DFT results

| formula | space group | theory | bulk modulus B_0 [GPa] |
|---|---|---|---|
| LiHg2TlSe4 | I-42m | PET-MAD-S 1.6 (machine-learned potential) | 37 |
| Zn2Ni3CdMg2 | Immm | SevenNet-0 (machine-learned potential) | 101 |